DFT results

the (010) monoclinic NaHClBr surface (Cm) (6.6 Å slab) was studied in PBEsol+D3(BJ), where its electron affinity equals 2.0 eV.
the (001) orthorhombic PbO₂ surface (Pnnm) (8.5 Å slab) was studied in SCAN+rVV10, where its electron affinity equals 6.7 eV.
Within r2SCAN+rVV10, the (110) tetragonal Sn₂Pb₃SeTe₄ surface (I4/mmm) (9.5 Å slab) is found to have an electron affinity of 3.8 eV.
Within DFT (LDA), the (010) monoclinic GaAgSTe surface (Cc) (12.7 Å slab) is found to have an electron affinity of 4.4 eV.
A neutral Se vacancy defect (Vac_Se) (next to 1 Sn and 2 Ti) in a sheet of SnTi₂ZrSe₈ (periodic cell with 24 atoms) was studied in DFT-PBEsol (remark: doubtful), where its electron affinity equals 5.2 eV.
Within DFT (r2SCAN), the (11-20) rhombohedral NiPdF₆ surface (R-3) (9.8 Å slab) is found to have an electron affinity of 7.6 eV.
Within vdW-DF-C09, the (110) surface of Rb2PdF3Br (Amm2) (7.2 Å film) (remark: doubtful: the cells may differ in a second way, such as a distortion that only some of them made, so their differences needn't come from the stated change) is found to have an electron affinity of 3.4 eV.
Within hybrid DFT (HSE06), the (0001) surface of Sn2Se3 (R-3c) (13.0 Å film) (remark: doubtful: this k-mesh is coarse for a metal) is found to have an electron affinity of 4.5 eV.
A 2D sheet of monoclinic AuI (C2/m) (2 layers thick) was studied in MS0, where its electron affinity equals 3.4 eV.
The (100) surface of TlIn4I5 (Immm) (4.8 Å film) was studied in DFT (r2SCAN), where its electron affinity equals 2.4 eV.
the (11-20) trigonal ZnCdMgSe₃ surface (P3m1) (4.2 Å slab) was studied in TASK, where its electron affinity equals 2.4 eV.
Within revTPSS, the (001) tetragonal TiSiO₄ surface (P-42₁m) (5.7 Å slab) is found to have an electron affinity of 4.7 eV.
Within hybrid DFT (HSE06), the (11-20) trigonal NaGeBiTe₃ surface (P3m1) (4.3 Å slab) is found to have an electron affinity of 3.1 eV.
Within hybrid DFT (HSE06), the (010) monoclinic LuH₂O₂Cl surface (P2₁/m) (6.9 Å slab) is found to have an electron affinity of 2.2 eV.
Within DFT (r2SCAN), the (100) orthorhombic GeSi₃ surface (Pmmn) (7.8 Å thick hydrogen-passivated film) is found to have an electron affinity of 3.4 eV.
A 2D sheet of GaIn₃Te₄ was studied in vdW-DF-cx, where its electron affinity equals 4.2 eV.